Computed values

Task: estimate the DFT (r2SCAN) result for silver replacing niobium (AgNb) in B-Nb2O5 (remark: this charge state isn't settled).
Answer: Bader charge of the Ag atom (defect charge -1) 1.53 e and Bader charge of the Ag atom (defect charge -2) 1.40 e